Calculated properties

Within LDA, Si-site Pb (PbSi) (next to 2 Ge and 2 Si) in Si$_2$GeSn in I2$_1$2$_1$2$_1$ (1 in 16) (remark: doubtful: it includes the strain energy of another functional's geometry) is found to have a substitution energy E$_{sub}$ of 0.57 eV.
Se substituting for Bi in Rb2KAu3Bi2 in R-3m (1 in 8) was studied in r2SCAN+rVV10 (remark: doubtful), where its substitution energy E$_{sub}$ equals -0.48 eV.
Tl substituting for In in InNbO4 in P2/c (1 in 4) was studied in HSE06 (remark: doubtful: it includes the strain energy of another functional's geometry), where its substitution energy E$_{sub}$ equals 2.79 eV.
Li substituting for Hg in Ag2HgSnTe4 in I-42m (1 in 4) was studied in HSE06 (remark: doubtful: it includes the strain energy of another functional's geometry), where its substitution energy E$_{sub}$ equals -0.70 eV.
Within HSE06, Ca-site vanadium in monocalcium aluminate in P2$_1$/m (1 in 4) is found to have a substitution energy E$_{sub}$ of 2.57 eV.
Within rVV10, S-site Cl (ClS) (site 2 of 4) in SnW$_2$MoS$_8$ in P$\bar{6}$m2 (1 in 24) is found to have a substitution energy E$_{sub}$ of 1.19 eV.
Within r2SCAN, Cu-site Pt (PtCu) in Mo$_6$IrCu in Pm$\bar{3}$ (1 in 4) is found to have a substitution energy E$_{sub}$ of -1.02 eV.
Mg-site Pb (PbMg) in MgY$_3$O in R$\bar{3}$m (1 in 7) was studied in OFR2 (remark: doubtful: it includes the strain energy of another functional's geometry), where its substitution energy E$_{sub}$ equals -1.39 eV.
Al-site Ge (GeAl) in Rh$_2$PtAl in I$\bar{4}$m2 (1 in 8) was studied in r2SCAN, where its substitution energy E$_{sub}$ equals 1.43 eV.
Within LDA, Te-site As (AsTe) (site 1 of 2) in Cd$_5$Se$_3$Te$_2$ in Cm (1 in 6) (remark: doubtful: it includes the strain energy of another functional's geometry) is found to have a substitution energy E$_{sub}$ of 1.25 eV.
Within PBEsol, Te-site I (ITe) (site 2 of 2) in Sc$_4$GeTe$_3$ in Cmmm (1 in 12) is found to have a substitution energy E$_{sub}$ of 0.88 eV.
Pb-site Bi (BiPb) (next to 5 S and 1 Se) in Pb$_7$SnS$_6$Se$_2$ in P$\bar{1}$ (1 in 14) was studied in HSE06 (remark: doubtful: it includes the strain energy of another functional's geometry), where its substitution energy E$_{sub}$ equals 1.16 eV.
Bi-site W (WBi) (9-fold site) in Ba$_7$Bi$_3$O$_2$ in I4/mmm (1 in 6) was studied in HSE06 (remark: doubtful: it includes the strain energy of another functional's geometry), where its substitution energy E$_{sub}$ equals 8.09 eV.
Within PBEsol, Ti-site Zr (ZrTi) in TiMo$_3$Si$_2$C$_6$ in P3m1 (1 in 4) is found to have a substitution energy E$_{sub}$ of 0.47 eV.
O-site S (SO) (site 2 of 3) in huntite-type EuAl$_3$B$_4$O$_{12}$ (1 in 24) was studied in r2SCAN (remark: doubtful: the reference from which the result counts may be unsound), where its substitution energy E$_{sub}$ equals 5.03 eV.
Within rMS-RPBEl, Te-site Bi (BiTe) (next to 1 Ag, 1 Cu and 2 In) in Ag$_3$CuIn$_4$Te$_8$ in P$\bar{4}$ (1 in 16) (remark: doubtful: it includes the strain energy of another functional's geometry) is found to have a substitution energy E$_{sub}$ of 1.17 eV.